Computed values

[r²SCAN+rVV10] NaPrSe₂ (R-3m), point defect Alᵢ (remark: 4f moments left out): ΔV_rel(Al_i) = 8.5 Å³, difference in total cell magnetic moment (with minus without one interstitial Al atom) = 0.00 μ_B
[DFT-r2SCAN] Sr4Ti3O10 (I4/mmm), interstitial Al: ΔV_rel(Al_i) = 17.9 Å³, difference in total cell magnetic moment (with minus without one interstitial Al atom) = 2.19 μ_B